Computed values

GGA-PBEsol predicts that the point defect Ce_{Ta} (3-fold site) in ε-TaN [P-62m, No. 189] (1 out of 18) (remark: doubtful: the average over energy may be far from the value at the Fermi level itself, and can even change the other way) has a N(E) within ~0.4 eV of E_F of 0.262 states/eV per atom. HISS predicts that a (100)-oriented surface of FeBaSi₃ [I4mm, No. 107] (d_slab = 12.7 Å) (remark: doubtful: it includes the strain energy of another functional's geometry) has an E_surf of -0.99 J/m².